Calculated properties

Task: estimate the r²SCAN with HSE06 band edges result for substitutional Zn on the Ga site (Zn_{Ga}) in monoclinic gallium(III) sulfide (Cc, monoclinic) (Wyckoff 4a (0.16, 0.4, 0.49), at the chemical potential limit that most favors the defect) (remark: further charges may be stable).
Answer: formation energy at the VBM for charge state 0 0.91 eV and formation energy at the VBM for charge state -1 1.77 eV

Q: What does r²SCAN with HSE06 band edges give for substitutional Ni on the Sn site (Ni_{Sn}) in Ca2SnO4 (calcium orthostannate) (Pbam, orthorhombic) (remark: further charges may be stable)?
A: The E(-1/-2) - E_VBM is 3.18 eV and the E_CBM - E(-1/-2) is 1.31 eV.

Task: estimate the r²SCAN+rVV10 with HSE06 band edges result for substitutional Li on the Cd site (Li_{Cd}) in Cd2 Hg1 Mg1 Se4 (I-42m, tetragonal).
Answer: unpaired electron count at charge +1 0.00, unpaired electron count at charge 0 1 and unpaired electron count at charge -1 0.00

Q: What does HSE06 hybrid DFT give for the random-alloy phase of MgGexSi1−xAs2 (x = 0.125) (I-42d, tetragonal)?
A: The theoretical Eg is 1.82 eV.

Q: What does HSE06 hybrid DFT give for C on O's site next to W on In's site in bixbyite In2O3 (Ia-3) (remark: C_O–W_In(+6) has rearranged away from the named sites; the host may rearrange around C_O–W_In(+6); C_O–W_In(+6) may not be converged; a level of C_O–W_In may be missing)?
A: The μ_spin(q = +6) is 1 Bohr magnetons.

Q: What does r²SCAN with HSE06 band edges give for a S-on-Hg antisite (S_{Hg}) in Hg1 Mg2 S3 (Fdd2, orthorhombic) (remark: further charges may be stable)?
A: The luminescence band width at 300 K for capture of an electron by the defect with charge +1 is 0.44 eV.

Task: estimate the r²SCAN with HSE06 band edges result for a Cu-site vacancy (V_{Cu}) in Cu6 Nb1 Se8 Ta1 (F-43m, cubic).
Answer: E(0/-1) - E_VBM 0.12 eV and E_CBM - E(0/-1) 2.17 eV

Task: estimate the r²SCAN+rVV10 with HSE06 band edges result for Se vacancy in CuInGeSe4 (I-4).
Answer: unpaired electron count at charge +2 0.00, unpaired electron count at charge 0 0.00, unpaired electron count at charge -1 1 and unpaired electron count at charge -2 0.00